According to HSE06, a vacant aluminum site in α-Al2O3 (total magnetic moment 2 μB for q = +1 and 3 μB for q = 0, metastable configuration at q = 0) has a mass-weighted displacement ΔQ between the charge states (+1/0) of 4.95 amu^½ Å and a largest displacement of an atom between the charge states (+1/0) of 0.90 Å.
According to HSE06, a vacancy of Ga in wurtzite GaN in P63mc (net spin 3 μB at charge 0 and 2 μB at charge -1) (remark: the spin is unsure) has a mass-weighted displacement ΔQ between the charge states (0/-1) of 1.74 amu^½ Å and a largest displacement of an atom between the charge states (0/-1) of 0.08 Å.